{"formula": "a-SiO₂ with an OH site density of 4.1 sites/nm²", "case": "reaction O-H* + Ru(chd)(CO)3 → O-Ru(CO)3(chd·H)* (Ru(chd)(CO)3 = tricarbonyl(1,3-cyclohexadiene)ruthenium) at a full inhibitor layer of butylphosphonic acid (bound by BuPO3H2 + OH* → PC4H10O3* + H2O; 3.4 per nm²), less one molecule per cell,, 1.45 nm² cell, gas at 10 Pa", "xc": "transition-state theory on r2SCAN+rVV10", "remark": "not checked against measurements; one patch of a glass that a learned potential made; the product can fall back, so it assumes a further step that takes 1 s; the slab has a lower form; with estimated vibrations", "log10 of the net rate per site in s⁻¹, ignoring competing reactions (150 °C)": -23.5, "log10 of the net rate per site in s⁻¹, ignoring competing reactions (250 °C)": -21.5, "log10 of the net rate per site in s⁻¹, ignoring competing reactions (350 °C)": -20.5}
{"formula": "amorphous InGaZnO4 (cooled at 3 K/ps)", "case": "O atom (bonded to 2 In and 2 Ga; 3.10 Å from the defect) at an O vacancy (charge +2; the missing O was bonded to 3 In; nearest metals In at 2.3 Å, In at 2.6 Å, In at 2.7 Å, Ga at 2.8 Å and Ga at 3.1 Å)", "xc": "LAK on r2SCAN geometries", "remark": "such values missed their lab check; a learned potential made the glass", "quadrupole coupling C_Q of ¹⁷O [MHz]": -1.97}
{"formula": "a-HfO₂ with an OH site density of 6.7 sites/nm²", "case": "hexafluoroacetylacetone (enol) adsorbed, 1.19 nm² cell", "xc": "transition-state theory on optB88-vdW//r2SCAN+rVV10", "remark": "not checked against measurements; one patch of a glass that a learned potential made", "Arrhenius activation energy of molecular desorption (250 °C) [eV]": 1.13, "log10 of the rate constant of molecular desorption in s⁻¹ (150 °C)": 4.6, "log10 of the rate constant of molecular desorption in s⁻¹ (250 °C)": 7.2, "log10 of the rate constant of molecular desorption in s⁻¹ (350 °C)": 8.9, "log10 of the rate constant of molecular desorption in s⁻¹ (450 °C)": 10.1}